DFT results

When a freestanding ZrO₂ membrane with (101) faces and 8 cation layers, derived from the polar oIII polymorph (Pca2_1) (P ∥ c, 1 × (3 O → 2 N) on each face per 37 Å² cell, ± faces defined by the as-cut P) is calculated with r2SCAN+rVV10 (remark: not checked against measurements; the film left that phase as it relaxed, and what it became depends on the search), the interlayer relaxation between cation layers 1 and 2 relative to the bulk (numbered from the positive polar surface) is -18.7 %, the interlayer relaxation between cation layers 2 and 3 relative to the bulk (numbered from the positive polar surface) is 6.2 %, the interlayer relaxation between cation layers 3 and 4 relative to the bulk (numbered from the positive polar surface) is 5.3 %, the interlayer relaxation between cation layers 4 and 5 relative to the bulk (numbered from the positive polar surface) is 5.5 %, the interlayer relaxation between cation layers 5 and 6 relative to the bulk (numbered from the positive polar surface) is 5.3 % and the interlayer relaxation between cation layers 6 and 7 relative to the bulk (numbered from the positive polar surface) is 6.3 %. We ran r2SCAN+rVV10 on a free-standing (10-11) film of 6 cation layers cut from hexagonal (P-3m1) La2O3 (indexed on a 3.9 × 3.9 × 6.1 Å cell, 2×1 cell, with 3 HF taken up on each face per 55 Å² cell) (remark: not checked against measurements) and found that its percent change in the distance between cation planes 1 and 2 with respect to the bulk (counting inward from each surface and averaging the two) is 5.1 %, its percent change in the distance between cation planes 2 and 3 with respect to the bulk (counting inward from each surface and averaging the two) is -2.3 % and its percent change in the distance between cation planes 3 and 4 with respect to the bulk (counting inward from each surface and averaging the two) is 1.1 %. When a freestanding HfO₂ membrane with (101) faces and 8 cation layers, derived from the polar oIII polymorph (Pca2_1) (polar axis [001], Cl-substituted surfaces, 1 O per 36 Å² on each face exchanged for 2 Cl apiece) is calculated with r2SCAN+rVV10 (remark: not checked against measurements; it may have no barrier to the lower form; only metastable), the interlayer relaxation between cation layers 1 and 2 relative to the bulk (numbered from the positive polar surface) is -11.8 %, the interlayer relaxation between cation layers 2 and 3 relative to the bulk (numbered from the positive polar surface) is 4.0 %, the interlayer relaxation between cation layers 3 and 4 relative to the bulk (numbered from the positive polar surface) is 3.3 %, the interlayer relaxation between cation layers 4 and 5 relative to the bulk (numbered from the positive polar surface) is 1.5 %, the interlayer relaxation between cation layers 5 and 6 relative to the bulk (numbered from the positive polar surface) is 0.3 % and the interlayer relaxation between cation layers 6 and 7 relative to the bulk (numbered from the positive polar surface) is 5.9 %. We ran r2SCAN+rVV10 on a free-standing (0001) film of 6 cation layers cut from wurtzite (P63mc) ZnO (2×2 cell, with 3 × (F⁻ added on the positive face and H⁺ added on the negative face) per 36 Å² cell) (remark: not checked against measurements) and found that its interlayer relaxation between cation layers 1 and 2 relative to the bulk (numbered from the positive polar surface) is 4.2 %, its interlayer relaxation between cation layers 2 and 3 relative to the bulk (numbered from the positive polar surface) is 1.7 %, its interlayer relaxation between cation layers 3 and 4 relative to the bulk (numbered from the positive polar surface) is 1.5 %, its interlayer relaxation between cation layers 4 and 5 relative to the bulk (numbered from the positive polar surface) is 1.5 % and its interlayer relaxation between cation layers 5 and 6 relative to the bulk (numbered from the positive polar surface) is 1.7 %.